Computed values

[r²SCAN-D4//ωB97X-D3(BJ)] pre-reaction complex of the gas-phase reaction SiCl₃(CH₂CH₂CH₃) + Si(OH)(OSiH₃)₃ → SiCl₂(OH)(CH₂CH₂CH₃) + SiCl(OSiH₃)₃, singlet; second reactant: a molecular model of a lone silanol; surface modeled: silica (remark: not checked against measurements): ΔH_298 with respect to the isolated reactants = -22.0 kJ mol⁻¹
[ωB97M-V//ωB97X-D3(BJ)] post-reaction complex for the gas-phase ligand metathesis ScBr₃ + AlI₃ → ScBr₂I + AlBrI₂, singlet (remark: not checked against measurements): ΔH_298 with respect to the isolated reactants = -146.6 kJ mol⁻¹
[PW6B95-D3(BJ)//ωB97X-D3(BJ)] post-reactive complex for RuO₄ + Si(NH₂)₃ → RuO₃ + Si(O)(NH₂)₃ (gas phase), doublet; second reactant: a molecular model of a K centre, which is a threefold Si with an unpaired electron; surface modeled: silicon nitride (remark: not checked against measurements): ΔH_298 with respect to the isolated reactants = -393.1 kJ mol⁻¹
[ωB97M-V//ωB97X-D3(BJ)] intermediate of the gas-phase ligand exchange Pt(CH3)3Cp + AlH3 → PtH(CH3)3 + AlH2Cp, singlet, with both the old and the new bonds (remark: not checked against measurements): ΔH_298 with respect to the isolated reactants = -120.8 kJ mol⁻¹
[PW6B95-D3(BJ)//ωB97X-D3(BJ)] post-reaction complex for the gas-phase ligand metathesis MoF₆ + AlCl₃ → MoClF₅ + AlCl₂F, singlet (remark: not checked against measurements): ΔH_298 with respect to the isolated reactants = -77.0 kJ mol⁻¹
[ωB97M-V//ωB97X-D3(BJ)] the reactant complex of the gas-phase protolysis MoO2Cl2 + N2H4 → MoO2(NH2NH)Cl + HCl, singlet (remark: not checked against measurements): ΔH_298 with respect to the isolated reactants = -82.0 kJ mol⁻¹
[ωB97M-V//ωB97X-D3(BJ)] the reactant complex of the gas-phase protolysis SiHCl3 + (CH3)2NNH2 → SiHCl2NHN(CH3)2 + HCl, singlet (remark: not checked against measurements): ΔH_298 with respect to the isolated reactants = -28.9 kJ mol⁻¹
[ωB97M-V//ωB97X-D3(BJ)] reactant complex of the gas-phase oxidative addition Mo(CH2CHCH2)Cp(CO) + Si2H6 → Mo(CH2CHCH2)(SiH3)2Cp(CO), singlet (remark: not checked against measurements): ΔH_298 with respect to the isolated reactants = -118.6 kJ mol⁻¹
[ωB97M-V//ωB97X-D3(BJ)] an intermediate of the gas-phase reaction Hf(CH3O)3Cp + Si(NH2)4 → Hf(CH3O)2(NH2)Cp + Si(NH2)3(OCH3), singlet, with both the old and the new bonds; second reactant: a molecular model of an amino group; surface modeled: silicon nitride (remark: not checked against measurements): ΔH_298 with respect to the isolated reactants = -62.9 kJ mol⁻¹
[PBE0-D3(BJ)//ωB97X-D3(BJ)] the product complex of the gas-phase oxygen transfer RhCp + N2O → RhOCp + N2, triplet (remark: not checked against measurements): ΔH_298 with respect to the isolated reactants = -220.2 kJ mol⁻¹
[PW6B95-D3(BJ)//ωB97X-D3(BJ)] intermediate formed when SiH₂Cl₂ oxidatively adds to Co(CO)₃ in the gas phase to afford CoH(SiHCl₂)(CO)₃, doublet, with both the old and the new bonds, off the path (remark: not checked against measurements): ΔH_298 with respect to the isolated reactants = -34.8 kJ mol⁻¹
[ωB97M-V//ωB97X-D3(BJ)] reactant complex of the gas-phase ligand exchange Pt(acac)2 + AlH(CH3)2 → PtH(acac) + Al(acac)(CH3)2, singlet; acac: acetylacetonate (remark: not checked against measurements): ΔH_298 with respect to the isolated reactants = -74.5 kJ mol⁻¹
[ωB97M-V//ωB97X-D3(BJ)] post-reaction complex for the gas-phase ligand metathesis TiCl₄ + Al(CH₃)₃ → Ti(CH₃)Cl₃ + Al(CH₃)₂Cl, singlet (remark: not checked against measurements): ΔH_298 with respect to the isolated reactants = -87.9 kJ mol⁻¹
[r²SCAN-D4//ωB97X-D3(BJ)] reactant complex of the gas-phase ligand exchange Rh(C2H4)2Cp + AlCl3 → Rh(C2H4)2Cl + AlCpCl2, singlet (remark: not checked against measurements): ΔH_298 with respect to the isolated reactants = -102.2 kJ mol⁻¹
[PW6B95-D3(BJ)//ωB97X-D3(BJ)] pre-reactive complex for gas-phase ligand exchange between IrCl(CO)₃ and Al(CH₃)₃ to form Ir(CH₃)(CO)₃ and Al(CH₃)₂Cl, singlet (remark: not checked against measurements): ΔH_298 with respect to the isolated reactants = -56.0 kJ mol⁻¹
[ωB97M-V//ωB97X-D3(BJ)] the product complex of the gas-phase reaction SiCl3(CH2CH2CH3) + Si(O)(OSiH3)3 → SiCl3(CH2CH2CH2) + Si(OH)(OSiH3)3, doublet; second reactant: a molecular model of a non-bridging oxygen, which is an Si-O radical; surface modeled: silica (remark: not checked against measurements): ΔH_298 with respect to the isolated reactants = -112.4 kJ mol⁻¹
[ωB97M-V//ωB97X-D3(BJ)] reactant complex of the gas-phase oxidative addition Ir(EtCp) + CH3CH2I → Ir(C2H5)(EtCp)I, triplet (remark: not checked against measurements; strong spin-orbit coupling is left out): ΔH_298 with respect to the isolated reactants = -142.3 kJ mol⁻¹